Simulation summary

According to HSE06, rocksalt zirconium nitride (Fm-3m, No. 225) (remark: not checked against measurements) has a product ρλ of resistivity and mean free path (constant mean free path) of 6.73 ×10⁻¹⁶ Ω m².
According to r2SCAN+rVV10, the band of the rock of CH3 bonded to Si (mixed with the antisymmetric Si-C stretch of CH3 bonded to Si; the 2nd highest in wavenumber of 3 such; 2 modes per cell) at the reacting site after the step N-H* + SiMe3Cl → N-SiMe3* + HCl on β-Si3N4(0001) with 6.0 NH2 and 6.0 NH per nm² (1.5 nm² cell) (remark: such values missed their lab check in r2SCAN+rVV10; the product may have lower forms) has a harmonic wavenumber of the band's lowest mode of 748 cm-1 and a harmonic wavenumber of the band's highest mode of 780 cm-1.